Within r2SCAN + T-matrix and Boltzmann transport, Cu at an interstitial site (Cu_i) in sapphire (Al2O3) (q = +1, defect density 1×10²⁰ cm⁻³, without phonon-carrier scattering, orientational average) (remark: this method missed its lab check on dopants that give free carriers; the defect's scattering is probably a little low; rough, as an atom is too loosely held to be harmonic) is found to have a relative lowering of the 300 K lattice thermal conductivity of 24 % and an additional thermal resistivity at 300 K of 8.1 m K/kW. An O atom (bonded to 4 Zn; 3.34 Å from the defect) at an O vacancy (charge 0; the missing O was bonded to 4 Zn; nearest metals Zn at 1.5 Å, Zn at 1.9 Å, Zn at 2.2 Å, Zn at 2.3 Å and Zn at 3.3 Å) in amorphous ternary oxide containing indium and zinc in a mole ratio of 1 to 3 was studied in DFT-r2SCAN (remark: such values missed their lab check; a learned potential made the glass; includes a lasting rearrangement of the glass), where its oxygen-17 quadrupolar coupling C_Q equals 1.02 MHz and its asymmetry parameter η of the electric field gradient tensor equals 0.87.